Calculated properties

Task: estimate the r²SCAN with spin–orbit coupling result for Ga2 Rb4 S5 (P-1).
Answer: spin splitting ΔE_VB 0.00 meV, k-linear spin-splitting coefficient of the valence band 0.00 eV Å, magnitude of the conduction-band spin splitting 0.00 meV and spin-splitting coefficient α for conduction electrons 0.00 eV Å

Q: What does r2SCAN give for Ag1 S2 Y1 (P2/m)?
A: The single-crystal elastic constant C44 is 33.2 GPa, the single-crystal elastic constant C55 is 11.1 GPa, the single-crystal elastic constant C66 is 7.2 GPa, the single-crystal elastic constant C15 is -15.5 GPa, the single-crystal elastic constant C25 is -9.9 GPa and the single-crystal elastic constant C35 is -8.9 GPa.

Task: estimate the r2SCAN result for Fe4 Ir15 Mn1 (P4/mmm).
Answer: mean atoms-in-molecules (AIM) charge on Mn 1.03 e, mean atoms-in-molecules (AIM) charge on Fe 0.92 e and mean atoms-in-molecules (AIM) charge on Ir -0.31 e

Q: What does r2SCAN give for Hf2TiIn3 (Cmmm)?
A: The single-crystal elastic constant C44 is 81.8 GPa, the single-crystal elastic constant C55 is 82.3 GPa and the single-crystal elastic constant C66 is 69.3 GPa.